Calculations on the (11-20) surface of SrAu6Ge [R-3m] (10.3 Å film) with r2SCAN yield a density of electronic states g(E) within roughly 0.2 eV on either side of the Fermi level of 0.286 states/eV per atom.
With PET-OMat-S (machine-learned potential), we obtain for a neutral missing Br atom (VBr) (site 1 of 4) in technetium(III) bromide (TcBr3) [#59] (Br-rich environment, 32 atoms per supercell) (remark: doubtful: it includes the strain energy of another functional's geometry) an E_f of 2.19 eV.
Calculations on the (010) Hf2NbWC4 surface [#12] (d_slab = 4.7 Å) with HSE06 yield a density of electronic states g(E) within roughly 0.2 eV on either side of the Fermi level of 0.279 states/eV per atom.
With OFR2, we obtain for Sn4Cd2Te3S3 [Amm2] a density of electronic states g(E) within roughly 0.4 eV on either side of the Fermi level of 0.157 states/eV per atom.